Simulation summary

monoclinic BGa3N4 (space group Cm) | HSE06 | Nv*K* (electrons, HSE06) 1 | HSE06 electron effective mass along the lightest direction 0.29 m0 | HSE06 electron effective mass along the heaviest direction 0.34 m0 | minimum same-k energy spacing from the lowest conduction band to the next near the conduction band minimum in HSE06 1.38 eV | assured HSE06 conduction-band complexity factor 1 | assured conduction-band density of states effective mass at the HSE06 level 0.30 m0
orthorhombic indium titanate (space group Pnma) | HSE06 | Nv*K* (electrons, HSE06) 1 | HSE06 electron effective mass along the lightest direction 0.30 m0 | HSE06 electron effective mass along the heaviest direction 0.36 m0 | minimum same-k energy spacing from the lowest conduction band to the next near the conduction band minimum in HSE06 0.79 eV | assured HSE06 conduction-band complexity factor 1 | assured conduction-band density of states effective mass at the HSE06 level 0.32 m0
monoclinic Ba2O5U (space group C2/c) | HSE06 | Nv*K* (electrons, HSE06) 2 | HSE06 electron effective mass along the lightest direction 3.97 m0 | minimum same-k energy spacing from the lowest conduction band to the next near the conduction band minimum in HSE06 0.06 eV | assured HSE06 conduction-band complexity factor 1.8 | assured conduction-band density of states effective mass at the HSE06 level 8.86 m0 | minimum direct CB1–CB2 splitting near the CBM (HSE06, up to 5 eV) 0.06 eV
rhombohedral CdMgO2 (space group R-3m) | HSE06 | Nv*K* (electrons, HSE06) 1 | HSE06 electron effective mass along the lightest direction 0.25 m0 | HSE06 electron effective mass along the heaviest direction 0.28 m0 | assured HSE06 conduction-band complexity factor 1 | assured conduction-band density of states effective mass at the HSE06 level 0.26 m0 | minimum direct CB1–CB2 splitting near the CBM (HSE06, up to 5 eV) 4.64 eV